Simulation summary

[transition-state theory on rev-vdW-DF2//r2SCAN+rVV10] bare Cu(111), reaction [C2H4S2]H* + Ru(EtCp)2 → [C2H4S2]Ru(EtCp)* + EtCpH (Ru(EtCp)2 = bis(ethylcyclopentadienyl)ruthenium) at a full inhibitor layer of 1,2-ethanedithiol (bound by ethanedithiol → C2H5S2* + ½ H2; 6.1 per nm²), less one molecule per cell,, 1.48 nm² cell, gas at 10 Pa (remark: not checked against measurements; a higher saddle may lie on the way; an unconfirmed saddle; the reference layer relaxed to a lower form; with estimated vibrations): Arrhenius Ea of the reaction from the adsorbed state at 250 °C = 1.19 eV, base-10 logarithm of the unimolecular rate constant from the adsorbed state in s⁻¹ at 250 °C = 2.4, log10 of the reverse rate constant in s⁻¹ at 250 °C = 2.6, log₁₀ of the forward reaction rate per surface site (s⁻¹) at 250 °C, back reaction ignored = -5.6
[transition-state theory on rev-vdW-DF2//r2SCAN+rVV10] amorphous Si2N2O slab bearing NH2 (1.7 nm⁻²), OH (3.4 nm⁻²) and NH (3.4 nm⁻²), reaction N-H* + MoCl5 → N-MoCl4* + HCl, 1.18 nm² periodic slab, gas held at 10 Pa (remark: this method missed its lab check on sticking probabilities; includes a surface proton's move; its edge-sharing tetrahedra may be unusually reactive; one patch of a glass that a learned potential made; the slab has a lower form; with estimated vibrations): Arrhenius Ea of the reaction from the adsorbed state at 250 °C = 0.80 eV, base-10 logarithm of the unimolecular rate constant from the adsorbed state in s⁻¹ at 250 °C = 5.1
[transition-state theory on rev-vdW-DF2//r2SCAN+rVV10] bare Pt(111), reaction [C4H9S]* + MoCl5 → Cl* + [C4H9S]MoCl4 at a full inhibitor layer of butanethiol (bound by BuSH → C4H9S* + ½ H2; 5.4 per nm²), less one molecule per cell,, 1.67 nm² cell, gas at 10 Pa (remark: not checked against measurements; a lower path may exist; from a constrained structure, not a true saddle; the products lie above the transition state; the top may be a constrained point on the way into the layer; with estimated vibrations): Arrhenius Ea of the reaction from the adsorbed state at 400 °C = 0.51 eV, base-10 logarithm of the unimolecular rate constant from the adsorbed state in s⁻¹ at 400 °C = 9.7, log10 of the reaction probability per surface collision at 400 °C = -3.2
[transition-state theory on optB88-vdW//r2SCAN+rVV10] a-HfO2 with an OH site density of 6.7 sites/nm², reaction HfCl4 → HfCl3* + Cl* at a full inhibitor layer of butanoic acid (bound by nPrCOOH + OH* → C4H7O2* + H2O; 5.0 per nm²), 1.19 nm² periodic slab, gas held at 10 Pa (remark: not checked against measurements; from a constrained structure, not a true saddle; one patch of a glass that a learned potential made; the inhibitors move aside, over an unknown barrier; the top may be a constrained point on the way into the layer; the top of the way in, as none of the reaction's own was located; with estimated vibrations): Arrhenius Ea of the reaction from the adsorbed state at 250 °C = 1.50 eV, base-10 logarithm of the unimolecular rate constant from the adsorbed state in s⁻¹ at 250 °C = -3.0, log₁₀ of the forward reaction rate per surface site (s⁻¹) at 250 °C, back reaction ignored = -10.5
[transition-state theory on optB88-vdW//r2SCAN+rVV10] clean TiN(100), reaction C4H7O* + H2O → butanal + OH* at a full inhibitor layer of butanal (bound by butanal → C4H7O* + ½ H2; 5.6 per nm²), 1.78 nm² periodic slab, gas held at 10 Pa (remark: r2SCAN+rVV10 missed its lab check on layers' densities and losses; includes a rearrangement of the surface): Arrhenius Ea of the reaction from the adsorbed state at 250 °C = 0.59 eV, base-10 logarithm of the unimolecular rate constant from the adsorbed state in s⁻¹ at 250 °C = 8.0
[transition-state theory on r2SCAN+rVV10] bare Ru(0001), reaction [C8H17O3P]H* + HfCp(NMe2)3 → [C8H17O3P]Hf(C5H5)(NMe2)2* + HNMe2 (HfCp(NMe2)3 = (cyclopentadienyl)tris(dimethylamido)hafnium) at a full inhibitor layer of octylphosphonic acid (bound by OctPO3H2 → PC8H18O3* + ½ H2; 5.7 per nm²), less one molecule per cell,, 1.57 nm² cell, gas at 10 Pa (remark: not checked against measurements; from a constrained structure, not a true saddle; the reference layer relaxed to a lower form; with estimated vibrations): Arrhenius Ea of the reaction from the adsorbed state at 250 °C = 6.43 eV, log10(ν / s⁻¹) of the reaction out of the adsorbed state at 250 °C = 8.4, base-10 logarithm of the unimolecular rate constant from the adsorbed state in s⁻¹ at 250 °C = -53.6, log10 of the reaction probability per surface collision at 250 °C = -66.7
[transition-state theory on optB88-vdW//r2SCAN+rVV10] wurtzite CoO(0001) with 5.7 bridging OH per nm² (a model of cobalt's native oxide), carrying the product of Ru(EtCp)2 → C14H17Ru* + H* (by C-H scission, and then H2O leaves to the gas, taking the surface's OH with it), reaction Ru(EtCp)(C7H8)* + H2 → RuH(C7H8)* + EtCpH, 1.40 nm² periodic slab, gas held at 10 Pa (remark: not checked against measurements; a higher saddle may lie on the way; a lower path may exist; a spin crossing wasn't calculated; the precursor's own reaction is doubtful; this method nearly closes the oxide's gap): Arrhenius Ea of the reaction from the adsorbed state at 250 °C = 1.28 eV, base-10 logarithm of the unimolecular rate constant from the adsorbed state in s⁻¹ at 250 °C = -2.0, log10 of the reverse rate constant in s⁻¹ at 250 °C = 10.3, log10 of the reaction probability per surface collision at 250 °C = -15.7
[transition-state theory on optB88-vdW//r2SCAN+rVV10] clean TiC(100), reaction HfCp(NMe2)3 → Hf(C5H5)(NMe2)2* + NMe2* (HfCp(NMe2)3 = (cyclopentadienyl)tris(dimethylamido)hafnium), 1.21 nm² periodic slab, gas held at 10 Pa (remark: r2SCAN+rVV10 missed its lab check on sticking probabilities; a higher saddle may lie on the way; crowded by its periodic images; the saddle covers only part of the step; the saddle may be that of another motion): Arrhenius Ea of the reaction from the adsorbed state at 250 °C = 0.45 eV, base-10 logarithm of the unimolecular rate constant from the adsorbed state in s⁻¹ at 250 °C = 8.4, log10 of the reverse rate constant in s⁻¹ at 250 °C = 7.1, log₁₀ of the forward reaction rate per surface site (s⁻¹) at 250 °C, back reaction ignored = 3.4